{"formula": "tetragonal ZrNbSi2O8", "sg": "I-4m2", "xc": "MACE-MPA-0 (machine-learned potential)", "GH [GPa]": 86.40, "Young's modulus E in the Hill approximation [GPa]": 226.1, "C11 [GPa]": 335.7, "C12 [GPa]": 73.53, "C13 [GPa]": 139.1, "C33 [GPa]": 436.2}
{"formula": "rhombohedral Cs2FI", "sg": "R-3m", "xc": "PET-MAD-S 1.6 (machine-learned potential)", "GH [GPa]": 6.53, "Young's modulus E in the Hill approximation [GPa]": 17.01, "C11 [GPa]": 20.77, "C12 [GPa]": 10.41, "C13 [GPa]": 11.88, "C33 [GPa]": 19.90}
{"formula": "BaFe2HfO6", "sg": "R3", "xc": "PET-OMat-S+D3(BJ) (machine-learned potential)", "GH [GPa]": 60.94, "Young's modulus E in the Hill approximation [GPa]": 157.8, "C11 [GPa]": 255.8, "C12 [GPa]": 99.78, "C13 [GPa]": 67.26, "C33 [GPa]": 193.2}
{"formula": "trigonal AlSc2N3", "sg": "P-3m1", "xc": "GGA-PBEsol", "GH [GPa]": 157.5, "Young's modulus E in the Hill approximation [GPa]": 383.1, "C11 [GPa]": 451.3, "C12 [GPa]": 125.0, "C13 [GPa]": 97.28}
{"formula": "trigonal CoMgO2", "sg": "P3m1", "xc": "CHGNet 0.3.0 (machine-learned potential)", "remark": "not the ground state", "GH [GPa]": 28.70, "Young's modulus E in the Hill approximation [GPa]": 77.97, "C11 [GPa]": 132.2, "C12 [GPa]": 76.81, "C13 [GPa]": 71.95, "C33 [GPa]": 120.9}
{"formula": "orthorhombic Ni3IrSi4", "sg": "Pmc21", "xc": "SevenNet-l3i5 (machine-learned potential)", "GH [GPa]": 49.65, "Young's modulus E in the Hill approximation [GPa]": 136.0, "ν (Hill average)": 0.369, "longitudinal wave velocity of the polycrystalline aggregate [km s⁻¹]": 5.564, "aggregate shear-wave velocity VS [km s⁻¹]": 2.533, "θD^el [K]": 362.6}
{"formula": "rock salt GaN", "sg": "Fm-3m", "xc": "PET-OMAD-S (machine-learned potential)", "GH [GPa]": 154.5, "Young's modulus E in the Hill approximation [GPa]": 383.4, "C11 [GPa]": 366.1, "C12 [GPa]": 186.8, "C44 [GPa]": 222.4, "ν (Hill average)": 0.241, "measured": "GaN (P63mc): Young's modulus 290 GPa, Poisson's ratio 0.23 (biaxial strain, survey of literature data, x-ray lattice strain); GaN (wurtzite, P63mc): shear modulus 121 GPa (single crystal, indentation)"}
{"formula": "trigonal Si3Ge2Sn", "sg": "P3m1", "xc": "PET-MAD-S 1.6 (machine-learned potential)", "GH [GPa]": 38.87, "Young's modulus E in the Hill approximation [GPa]": 98.24, "C11 [GPa]": 124.3, "C12 [GPa]": 43.11, "C13 [GPa]": 36.55, "C33 [GPa]": 142.6}
{"formula": "cubic perovskite PbRbBr3", "xc": "revPBE+D3(BJ)", "GH [GPa]": 9.07, "Young's modulus E in the Hill approximation [GPa]": 23.73, "C11 [GPa]": 51.31, "C12 [GPa]": 5.25, "C44 [GPa]": 4.29}
{"formula": "Ta4NbV3C4", "sg": "Pm", "xc": "MACE-MPA-0 (machine-learned potential)", "GH [GPa]": 94.33, "Young's modulus E in the Hill approximation [GPa]": 250.4, "ν (Hill average)": 0.327, "longitudinal wave velocity of the polycrystalline aggregate [km s⁻¹]": 5.798, "aggregate shear-wave velocity VS [km s⁻¹]": 2.938, "θD^el [K]": 418.2}
{"formula": "BaSrTiZrO6", "sg": "Pmmm", "xc": "SevenNet-0 (machine-learned potential)", "GH [GPa]": 84.65, "Young's modulus E in the Hill approximation [GPa]": 216.0}
{"formula": "monoclinic Ni2Pt2GeSi3", "sg": "Pm", "xc": "PET-OMat-S (machine-learned potential)", "GH [GPa]": 65.07, "Young's modulus E in the Hill approximation [GPa]": 172.0, "ν (Hill average)": 0.321, "longitudinal wave velocity of the polycrystalline aggregate [km s⁻¹]": 5.035, "aggregate shear-wave velocity VS [km s⁻¹]": 2.583, "θD^el [K]": 356.2}